[r2SCAN] tetragonal Ba-Mg-Pt compound BaMg₂Pt₂(101) surface (space group I4/mmm): work function φ = 2.26 eV
[r2SCAN] monoclinic PdP₂ (palladium diphosphide) (space group C2/c), (100) surface: work function φ = 5.25 eV
[r2SCAN+rVV10] cubic Th-Ni-Sn compound ThNiSn(100) surface (space group F4̄3m), non-spin-polarized: work function φ = 3.68 eV
[r2SCAN] CsCl-type PdLi(110) surface: work function φ = 3.89 eV